{"formula": "amorphous GaZnO_x (Ga/Zn = 2/1)", "case": "Zn atom (bonded to 4 O at 1.88 to 2.20 Å), defect-free, quenched sample 2", "xc": "DFT (r2SCAN)", "remark": "such values missed their lab check; a learned potential made the glass", "quadrupole coupling C_Q of ⁶⁷Zn [MHz]": 25.4, "field-gradient asymmetry η": 0.20}
{"formula": "wz-GaN:Ca,Hf with 16.7% Ca and 16.7% Hf as percentages of all cation sites", "case": "(0001) film at +2% biaxial strain, one quasi-random Ga32Ca8Hf8N48 cell, single domain", "xc": "DFT (LDA)", "remark": "not checked against measurements", "piezoelectric constant e33 [C/m²]": 2.06, "piezoelectric constant e31 [C/m²]": -0.43, "piezoelectric constant e15 [C/m²]": -0.19, "piezoelectric constant e31,f of a clamped film [C/m²]": -1.62}
{"formula": "amorphous Al2O3 with 7.2 OH per nm²", "case": "reaction O-H* + MoCl5 → O-MoCl4* + HCl at a full inhibitor layer of (dimethylamino)trimethylsilane (bound by SiMe3(NMe2) + H* → SiC3H9* + C2H7N; 2.7 per nm²), less one molecule per cell,, 1.11 nm² cell, gas at 10 Pa", "xc": "transition-state theory on HSE06-D3(BJ)//r2SCAN+rVV10", "remark": "not checked against measurements; one patch of a glass that a learned potential made; the slab has a lower form; with estimated vibrations", "log10 of the net rate per site in s⁻¹, ignoring competing reactions (250 °C)": 4.1, "log10 of the net rate per site in s⁻¹, ignoring competing reactions (400 °C)": 4.1, "log10 of the net rate per site in s⁻¹, ignoring competing reactions (550 °C)": 4.0}
{"formula": "Pd6 cluster adsorbed on the bare TiN(111) surface with Ti termination", "case": "lowest flat-lying form", "xc": "DFT (PBEsol)", "remark": "the slab's magnetism may be an artefact", "shortest Pd-Pd distance within the cluster [Å]": 2.79, "shortest distance to a surface Ti atom [Å]": 2.51, "net Bader charge on the cluster [e]": -4.41, "net Hirshfeld spin moment on the cluster [μB]": 0.0, "adhesion energy against the free cluster frozen in this shape (positive if bound) [eV]": 22.23}
{"formula": "4H-SiC", "sg": "P63mc", "case": "diffusion of interstitial gallium, path: the lowest for long-range travel within one plane, charge +3", "xc": "hybrid DFT (HSE06)", "remark": "not checked against measurements", "migration barrier [eV]": 1.71}
{"formula": "formation of Si(OH)4 and In(OH)3(H2O) from H2O and Si(OH)3(OIn(OH)2(H2O)) in an aqueous medium", "case": "undissociated molecules at 1 mol/L in pure water, no explicit solvent", "xc": "ωB97M-V/C-PCM//B3LYP-D4", "remark": "checked against only a few measurements", "Gibbs energy of reaction at 25 °C [kJ/mol]": 17.2}
{"formula": "gaseous ZrH(NHMe)3", "case": "name: hydridotris(methylamido)zirconium", "xc": "ωB97X-D3(BJ)", "Zr-H distance (center to ligand) [Å]": 1.892, "Zr-N distance (center to ligand) [Å]": 2.027, "H-Zr-N angle [degrees]": 106, "N-Zr-N angle [degrees]": 113}
{"formula": "ZnF* dissociation to Zn* and F* on the Rh(111) surface", "xc": "optB88-vdW//rev-vdW-DF2", "remark": "the same calculation in rev-vdW-DF2 missed its lab check", "activation barrier from the adsorbed reactant [eV]": 0.67}